DFT results

| formula | symmetry | system | theory | remark | total spin moment ms of the cell [μ_B] | largest on-site spin moment [μ_B] |
|---|---|---|---|---|---|---|
| titanium orthosilicate (TiSiO4) | F-43m, no. 216 | Al replacing Ti (Al(Ti)), 1-in-4 replacement | PBE | doubtful | 0.184 | 0.015 |
| Cd2SSe | P3m1 | neutral Cd vacancy (next to 1 S and 3 Se), 32-atom cell | revPBE | doubtful | 0.146 | 0.052 |
| ordered Hf0.5Ti0.5O2 | I-4m2, no. 119 | F replacing O (F(O)) (next to 2 Hf and 1 Ti), 1-in-20 replacement | PBE | doubtful | 0.111 | 0.023 |
| ordered Sn0.75Ge0.25O2 | Immm, no. 71 | neutral vacant Sn site (Va(Sn)) (site 1 of 2), cell size N_atoms = 24 | rSCAN | - | 4 | 0.403 |